DFT results

Li2MgGeTe4 [No. 82] by HSEsol -> electronic permittivity 5.91, lowest optical vibration at Γ 42 cm⁻¹, highest vibration at Γ, with the longitudinal shift 354 cm⁻¹
Na8Si7O18 [No. 167] by DFT-r2SCAN -> electronic permittivity 2.53, lowest optical vibration 65 cm⁻¹, highest vibration at Γ, with the longitudinal shift 1176 cm⁻¹, polar coupling factor 1/ε∞ − 1/ε0 0.2605
calcite-type AlBO3 by DFT-HSE06 -> electronic permittivity 3.01, lowest optical vibration at Γ 319 cm⁻¹, highest vibration at Γ, with the longitudinal shift 1472 cm⁻¹
scheelite-type HfGeO4 by PBE0 -> electronic permittivity 4.10, lowest optical vibration at Γ 145 cm⁻¹, highest vibration at Γ, with the longitudinal shift 842 cm⁻¹
InGa7O12 [No. 2] by r²SCANh -> electronic permittivity 3.64, lowest optical vibration at Γ 92 cm⁻¹, highest vibration at Γ, with the longitudinal shift 802 cm⁻¹
PbZrO4 [No. 88] by PBE0 -> electronic permittivity 5.24, lowest optical vibration at Γ 37 cm⁻¹, highest vibration at Γ, with the longitudinal shift 693 cm⁻¹
Zn2CoTeO6 [No. 15] by PBEsol+U, on the structure from r²SCAN+U -> electronic permittivity 4.57
CsMg4P3 [No. 123] by HSEsol -> electronic permittivity 5.96, lowest optical vibration at Γ 41 cm⁻¹, highest vibration at Γ, with the longitudinal shift 411 cm⁻¹